DFT results

Compound & Space group & observed & Theory & Enthalpy of formation [eV/atom] \\
\hline
CuZr5S10 & P1, #1 & - & r²SCAN & -1.67 \\
La2CuAu3Zn4 & P-4m2, #115 & - & r²SCAN & -0.52 \\
HfCrCo4 & F-43m, #216 & - & r²SCAN & -0.13 \\
MnNi7Sb2As2 & I4/mmm, #139 & - & r²SCAN & -0.18 \\
FrGdS4 & P4/nbm, #125 & - & r²SCAN+rVV10 & -1.43 \\
NbS2 & P1 & NbS2 (phase not stated): formation enthalpy -356 kJ/mol (298.15 K) & r²SCAN+rVV10 & -1.19 \\
Sr2Pb2Cu2RuO8Cl & P4/mmm, #123 & - & r²SCAN & -1.64 \\
Mg7In4 & P-6m2 & - & r²SCAN & -0.12 \\
K2LiPaTe4 & P2/m, #10 & - & r²SCAN+rVV10 & -1.16 \\
Ca4AsP2 & I-42d, #122 & - & r²SCAN & -1.28 \\
Rb2PaS3 & C2/m & - & r²SCAN+rVV10 & -1.77 \\
CaAuZnSi2 & I-4m2, #119 & - & r²SCAN & -0.46 \\